First-principles data

r2SCAN+rVV10 predicts that As2 Sb4 Te3 [P3̄m1] has a density of 6.52 g/cm³, a cohesive energy per atom of 2.79 eV per atom and a D(EF) of 0.026 per eV per atom.

hybrid DFT (HSE06) predicts that F3 Mg1 Na1 [Im3̄] has a calculated smallest valence-to-conduction band separation at the same k-point of 9.08 eV.